Ni2ZnGe (Fm-3m), r2SCAN structure by DFT (r2SCAN) -> product of bulk resistivity and electron mean free path, ρ₀λ, for constant mean free path 7.17 ×10⁻¹⁶ Ω m²